- Ho2OSeF2 [P63/m]: r2SCAN E_f -3.77 eV/atom